Computed values

Formula	System	Theory	Remark	Electronic energy of the product complex relative to the isolated reactants [kJ mol⁻¹]
SiH₃-SiH₃/OH⁻ etch reaction (silicon cluster model, Si-Si bond breaking, aqueous)	6 additional explicit H₂O, etchant at 1 mol L⁻¹, associative reaction path	ωB97M-V/SMD//B3LYP-D4	this method missed its lab check	-128.2